wurtzite Zn$_{0.67}$Mg$_{0.33}$O with 8.33% Na on the cation sublattice compensated by V_O on 4.17% of O sites (σ = 0, single SQS configuration, Zn$_{28}$Mg$_{16}$Na$_4$O$_{46}$) was studied in DFT-LDA (remark: not checked against measurements), where its thickness-mode electromechanical coupling coefficient kt² equals 16.4 %.
Within DFT-LDA, wurtzite BeO with Zn on 25% of the cation sites (stress-free, one quasi-random Be36Zn12O48 cell) (remark: not checked against measurements) is found to have a thickness-mode electromechanical coupling coefficient kt² of 1.7 %.
wz-AlN:Sr,Sn with 25% Sr and 25% Sn as percentages of all cation sites (σ = 0, single SQS configuration, Al$_{24}$Sr$_{12}$Sn$_{12}$N$_{48}$) was studied in r²SCAN+rVV10 (remark: this method missed its lab check; the gap is narrow, which makes responses unsure), where its thickness-mode electromechanical coupling coefficient kt² equals 6.7 %.
Within GGA-PBEsol, wz-ZnO:Na,Sc with 8.33% Na and 8.33% Sc as percentages of all cation sites (σ = 0, single SQS configuration, Zn$_{40}$Na$_4$Sc$_4$O$_{48}$) (remark: not checked against measurements) is found to have a thickness-mode electromechanical coupling coefficient kt² of 9.8 %.